According to ωB97X-D3(BJ), gaseous Ru(CO)(CNMe)⁺ (doublet, cation of: carbonyl(methyl isocyanide)ruthenium) has a zero-point energy of 1.543 eV.
According to ωB97X-D3(BJ), gaseous VCp2⁺ (triplet, cation of: bis(cyclopentadienyl)vanadium) has a zero-point energy of 4.659 eV.
According to ωB97X-D3(BJ), gaseous Co(CO)2⁻ (singlet, anion of: dicarbonylcobalt) (remark: a ground state's spin is unsure) has a zero-point energy of 0.400 eV, a lowest harmonic wavenumber of 53 cm-1 and a highest harmonic wavenumber of 1951 cm-1.
According to ωB97X-D3(BJ), gaseous Pd(hfac) (name: (hexafluoroacetylacetonato)palladium) has a zero-point energy of 1.839 eV.
At the ωB97X-D3(BJ) level, gaseous InEtCl2 (name: dichloro(ethyl)indium) shows a zero-point energy of 1.837 eV.
At the ωB97X-D3(BJ) level, gaseous GeMeEt⁻ (doublet, anion of: ethyl(methyl)germanium) shows a zero-point energy of 2.697 eV.
According to ωB97X-D3(BJ), gaseous AuCl(C2H4)⁻ (doublet, anion of: chloro(ethylene)gold) has a zero-point energy of 1.400 eV, a lowest harmonic wavenumber of 82 cm-1 and a highest harmonic wavenumber of 3223 cm-1.
At the ωB97X-D3(BJ) level, gaseous IrCl2Br2 (name: dibromodichloroiridium) (remark: a ground state's spin is unsure) shows a zero-point energy of 0.109 eV, a lowest harmonic wavenumber of 50 cm-1 and a highest harmonic wavenumber of 403 cm-1.
At the ωB97X-D3(BJ) level, gaseous TeH(SiH3)⁻ (doublet, anion of: hydrido(silyl)tellurium) shows a zero-point energy of 0.760 eV, a lowest harmonic wavenumber of 128 cm-1 and a highest harmonic wavenumber of 2164 cm-1.
At the ωB97X-D3(BJ) level, gaseous InCl3(OH2) (name: aquatrichloroindium) shows a zero-point energy of 0.774 eV, a lowest harmonic wavenumber of 80 cm-1 and a highest harmonic wavenumber of 3877 cm-1.
At the ωB97X-D3(BJ) level, gaseous SO2Cl2⁻ (doublet, anion of: sulfuryl chloride) shows a zero-point energy of 0.277 eV, a lowest harmonic wavenumber of 91 cm-1 and a highest harmonic wavenumber of 1364 cm-1.
According to ωB97X-D3(BJ), gaseous P(SiH3)⁻ (doublet, anion of: (silyl)phosphorus) has a zero-point energy of 0.649 eV, a lowest harmonic wavenumber of 388 cm-1 and a highest harmonic wavenumber of 2099 cm-1.
At the ωB97X-D3(BJ) level, gaseous B2Cl4⁺ (doublet, cation of: diboron tetrachloride) shows a zero-point energy of 0.350 eV, a lowest harmonic wavenumber of 45 cm-1 and a highest harmonic wavenumber of 1176 cm-1.
At the ωB97X-D3(BJ) level, gaseous SnF(OH)2 (name: fluorodihydroxotin) shows a zero-point energy of 0.747 eV, a lowest harmonic wavenumber of 66 cm-1 and a highest harmonic wavenumber of 3871 cm-1.
According to ωB97X-D3(BJ), gaseous Mo(MeCp)(CO)2(NO)⁺ (doublet, cation of: dicarbonyl(methylcyclopentadienyl)(nitrosyl)molybdenum) has a zero-point energy of 3.758 eV.
At the ωB97X-D3(BJ) level, gaseous IrCp(CO)(OH2)⁻ (doublet, in loosely held pieces, anion of: aqua(carbonyl)(cyclopentadienyl)iridium) shows a zero-point energy of 3.115 eV.